sodium disilicate in Aem2, no. 39 | r²SCAN | K0: 59 GPa
titanium tungsten carbide Ti3W4C7 in R3, no. 146 | r²SCAN | K0: 328 GPa
MoTeO6 in R-3, no. 148 | r²SCAN | K0: 78 GPa
sodium copper antimonide NaCu4Sb in F-43m, no. 216 | GGA-PBEsol | K0: 99 GPa
LiPr2SbO6 in P21/c, no. 14 | r²SCAN | K0: 107 GPa
Fe9Al in P4/mmm | r²SCAN | K0: 163 GPa
ilmenite sodium antimonate in R-3, no. 148, nonmagnetic calculation | r²SCAN | K0: 85 GPa
LiCuCdSiSe2S2 in Pc, no. 7 | r2SCAN+rVV10 | K0: 58 GPa